## VBO4 (space group R-3, no. 148), temperature: 800
PET-MAD corrected by r²SCAN, by classical dynamics results
average linear thermal expansion coefficient from 300 to 800 K: -4.1 ×10⁻⁶ K⁻¹